DFT results

We ran r²SCAN on BaCu$_{3}$O$_{4}$ (barium copper oxide) in Cmmm and found that its compressive thermal stress along a per unit temperature rise in a fixed cell at 300 K is 1.9 MPa/K, its thermal pressure coefficient along the b axis at 300 K is 2.0 MPa/K and its thermal pressure slope ∂P$_{th}$/∂T along c at 300 K is 2.2 MPa/K.

When holes in the valence band of BaThBr$_{6}$ (barium thorium bromide) in Pmma is calculated with r2SCAN + SOC, the Seebeck coefficient (1e+18 cm⁻³ doping, 600 K) is 718 uV/K, the Seebeck coefficient (1e+19 cm⁻³ doping, 600 K) is 520 uV/K, the Seebeck coefficient (1e+20 cm⁻³ doping, 600 K) is 324 uV/K and the Seebeck coefficient (1e+21 cm⁻³ doping, 600 K) is 144 uV/K.

When Y6PdBr10 in P-1 (at 300 K) is calculated with r2SCAN+rVV10, the median free path of the heat carriers is 28 nm, the median velocity of the phonons responsible for heat conduction is 1.6 km s⁻¹ and the thermal-conductivity-weighted median phonon lifetime is 15 ps.

When Sr$_{2}$MnN$_{3}$ (strontium manganese nitride) in P$\bar{1}$ (T = 300 K) is calculated with r²SCAN, the lattice thermal conductivity along the a axis is 2.6 W/mK, the κ$_{ph}$ ∥ b is 3.8 W/mK and the κ$_{lat}$ (c axis) is 4.0 W/mK.

We ran r²SCAN on AgZnF$_{3}$ (silver zinc fluoride) in Pm$\bar{3}$m and found that its pressure coefficient dω/dp of the highest optical phonon is 11.5 cm-1/GPa, its −d ln ω$_{max}$/d ln V is 2.36, its lowest mode Grüneisen parameter γ$_{i}$, excluding modes below 50 cm-1 is -1.5 and its elastic bulk modulus is 99 GPa.

We ran r2SCAN+rVV10 on AsP$_{3}$ in Cm (T = 300 K) and found that its median group velocity of heat-carrying phonons along the direction of highest thermal conductivity is 2.6 km s⁻¹ and its median phonon lifetime (heat-carrying modes, κ$_{max}$ direction) is 20 ps.

We ran r²SCAN on LaMg$_{2}$TaN$_{4}$ (lanthanum magnesium tantalum nitride) in Pmn2$_{1}$ and found that its centre of the most intense infrared absorption band is 659 cm-1, its integrated intensity of the strongest infrared absorption band is 2253 km/mol, its ΣI_IR is 9213 km/mol and its ω$_{LO}$,max is 844 cm-1.

When intermetallic Zn$_{15}$Ga in P$\bar{6}$m2 is calculated with r²SCAN, the phonon cutoff energy is 28 meV.